DFT results

crystal	symmetry	theory	remark	average DOS within approximately ±0.4 eV of the Fermi level [states/eV per atom]
Zr2Nb2WC5	Cm, no. 8	TM	-	0.308
Mg5GaSn	P4/mmm, no. 123	SG4	doubtful	0.286